* substrate-free Hf0.5Zr0.5O2 film with a thickness of 6 cation layers, cut parallel to the (100) plane of the polar Pca21 crystal, polar axis c, Hf and Zr in alternate planes, 1×2 cell, bare, doped with 1 La for Hf and 1 F for O per 51 Å² cell, dopants in the middle layers: one-shot HSE06 on r2SCAN+rVV10 orbitals and geometries (remark: not checked against measurements) La solution energy with hexagonal La2O3 and HF as sources and monoclinic HfO2 and H2O as sinks -0.211 eV per La